First-principles data

Mn<sub>6</sub>Ti<sub>5</sub>Ge<sub>7</sub>O<sub>30</sub> (P-1, no. 2) by r2SCAN+U (remark: without LO-TO splitting) -> highest optical phonon frequency at Γ 906 cm-1
SrFe<sub>2</sub>O<sub>4</sub> (Pnma, no. 62) by r2SCAN+U (remark: without LO-TO splitting) -> highest optical phonon frequency at Γ 600 cm-1
SrAcGaTiO<sub>6</sub> (P4<sub>2</sub>/mmc, no. 131) by PBE0 (remark: without LO-TO splitting) -> highest optical phonon frequency at Γ 811 cm-1
high-temperature BaSiO<sub>3</sub> by r2SCAN0 (remark: without LO-TO splitting) -> highest optical phonon frequency at Γ 1072 cm-1